When Rb3TlRe4Te10 (R3) is calculated with r2SCAN+rVV10, the mass density is 6.42 g/cc and the cohesive energy per atom is 3.90 eV per atom.

We ran GGA-PBEsol on the (11-22) facet of ThPt4Si (P6/mmm) and found that its E_surf is 1.51 J/m².

When CaHgTi2O6 (I-42m) is calculated with r²SCAN, the V/N is 11.3 Å^3/atom.

We ran Boltzmann equation in PET-MAD, on a structure that the potential relaxed and DFT didn't on CdZnInSn2P5 (C222) (temperature: 300) and found that its average κL at 300 K (MLIP, BTE) is 17.57 W/m·K, its average lattice thermal conductivity without isotope scattering at 300 K from the Boltzmann transport equation with a machine-learned interatomic potential is 19.24 W/m·K, its average phonon broadening relative to mode frequency at 300 K from the BTE with a machine-learning force field is 0.42 %, its Γ_4ph/Γ_total of heat-carrying modes (300 K, BTE, ML potential) is 17.0 % and its phonon mean free path at which the normalized cumulative κL reaches 0.5 (BTE with an MLFF, T = 300 K) is 279.0 nm.

We ran r2SCAN+rVV10 on MgIn2SnP4 (I-42m) and found that its net spin moment is 0.00 μB/atom.

We ran r2SCAN+rVV10 on Ba2CaSb2 (Pnma) (temperature: 300) and found that its κL,c(300 K) from DFT (r2SCAN) + phonon BTE is 0.51 W/m·K.

We ran r²SCAN on Mg8TiSn7N16 (P1) and found that its low-frequency dielectric constant is 9.8.

We ran Boltzmann equation in the hybrid HSE06 on Tl2PbVO4 (P21/m) (temperature: 300) (remark: without scattering by spins) and found that its Tr(κph)/3 at 300 K at the HSE06 level is 0.88 W/m·K, its lattice contribution to the thermal conductivity at 300 K, minimized over direction (Boltzmann equation, HSE06 hybrid functional) is 0.45 W/m·K and its anisotropy factor κ_lat(max)/κ_lat(min) at T = 300 K from the BTE with the HSE06 hybrid functional is 2.84.

When Cs2ScReB2O9 (C2221) is calculated with r²SCAN, the mass density is 4.01 g/cc and the cohesive energy per atom is 5.90 eV per atom.

When Ag2CdSnSe4 (Pmn21) is calculated with HSE, the calculated smallest direct band-gap energy Eg,dir is 0.79 eV.

We ran r²SCAN on L10 MnGa and found that its B0 is 100 GPa.

We ran r²SCAN on YNb3O6 (P6322) and found that its calculated band-gap energy is 1.67 eV.